First-principles data

At the optB88-vdW level, Ti2Pt2S3Se5 (space group Pm) ([001] axis strained uniaxially by +2.25%) shows a density of states within about 0.4 eV of the Fermi energy of 0.252 states/eV per atom, a strain energy of 0.540 meV per atom and a uniaxial normal stress (compression negative) of 0.529 GPa.